Calculated properties

harmonic transition-state theory on RPBE//rev-vdW-DF2 gives the reaction Ru(EtCp)(dmpd)* → Ru(dmpd)* + (EtCp)* on Ru(10-15) precovered with 11.8 H per nm² (1.69 nm² cell, dmpd: 2,4-dimethylpentadienyl) (remark: the barrier may be far too high, as the path may not begin at the reactant's lowest pose; DFT didn't follow the whole path; may be too fast, as any rise to the separated fragments isn't counted; the reactant is unbound in this method, so this means little) a log10 of the forward rate constant in s⁻¹ (200 °C) of -5.7, a log10 of the forward rate constant in s⁻¹ (300 °C) of -2.4 and a log10 of the forward rate constant in s⁻¹ (400 °C) of 0.0.